| Compound | Space group | Case | Method | Result |
|---|---|---|---|---|
| Ba₂GeTe₂S₂(10-4) | P2₁/m | outermost layer Ba₀.₅Te₀.₅ (out of Ba₂GeTe₂S₂), subsurface a half-occupied layer of Ba₂GeTe₂S₂, Ba₁.₅GeTe₁.₅S₂ (out of Ba₂GeTe₂S₂) and Ba₂GeTe₂S₂ | r²SCAN+rVV10 | outer atoms move out from slab middle (Te) 0.04 Å; outer atoms move out from slab middle (Ba) -0.31 Å |
| Ni₃Co(012) | Pmmm | outermost layer Ni3Co, subsurface Ni3Co | DFT (r2SCAN) | outer atoms move out from slab middle (Ni) -0.02 Å; outer atoms move out from slab middle (Co) -0.06 Å |
| BaAu5 | P6/mmm | (11-21) surface, ending in half a plane of Au over BaAu4 | DFT (r2SCAN) | outer atoms move out from slab middle (Au) -0.54 Å |
| GaFe₅(110) | Cmmm | outermost layer a half-occupied layer of Ga, subsurface Fe | DFT (r2SCAN) | outer atoms move out from slab middle (Ga) -0.07 Å |
| MgSi₂B₁₂(001) | Pnma | outermost layer MgB₆, subsurface Si | DFT (r2SCAN) | outer atoms move out from slab middle (Mg) 0.80 Å |
| InBiTe₂(0001) | R-3m | outermost layer a half-occupied layer of In, subsurface Te | r²SCAN+rVV10 | outer atoms move out from slab middle (In) -0.15 Å |
| BaAl₂O₇B₂(10-14) | R32 | outermost layer AlO, subsurface O | DFT (r2SCAN) | outer atoms move out from slab middle (Al) -0.50 Å; outer atoms move out from slab middle (O) 0.06 Å |
| RuGa2 | Fddd | (010) surface, ending in Ga over Ru | DFT (r2SCAN) | outer atoms move out from slab middle (Ga) -0.08 Å |